First-principles data

| Formula | Space group | Theory | Remark | Result |
|---|---|---|---|---|
| Ti5WRu4 | P4/mmm | MACE-MPA-0 (machine-learned potential) | - | lowest optical phonon frequency at Γ (imaginary shown as negative) 58.44 cm^-1 |
| Mg2AgGaSeO3 | Cm | SevenNet-0 (machine-learned potential) | - | GH 20.83 GPa; VRH Young's modulus 56.94 GPa; ν_VRH 0.367; polycrystalline longitudinal sound velocity 4.580 km/s; isotropic aggregate VS 2.101 km/s; Debye temperature (elastic) 282.5 K |
| ScNiCr₂O₆ | R3, No. 146 | PBEsol | not the ground state | calculated energy band gap 0.00 eV |
| BaGe2 | P6/mmm | OFR2 | - | heat of formation -0.53 eV atom⁻¹ |
| Ti₂NbGa₂ | P4/mbm, No. 127 | PBEsol | - | heat of formation -0.42 eV atom⁻¹ |
| CoPtAl6 | R3m | EAM (force field) | doubtful: it relaxed to a cell whose proportions differ from the given one's by over 8% | GH 33.41 GPa; VRH Young's modulus 87.49 GPa; elastic constant C11 173.3 GPa; elastic constant C12 82.94 GPa; elastic constant C13 54.27 GPa; elastic constant C33 66.12 GPa |
| Hf₄CrAlN₂ | P6̄m2, No. 187 | HSE06 | doubtful | calculated energy band gap 0.00 eV |
| Ga6AlN3P4 | R3m | PET-OMat-S (machine-learned potential) | - | elastic constant C44 50.59 GPa; ν_VRH 0.251; Vickers hardness (empirical model) 8.374 GPa; polycrystalline longitudinal sound velocity 6.207 km/s; isotropic aggregate VS 3.578 km/s; Debye temperature (elastic) 462.4 K |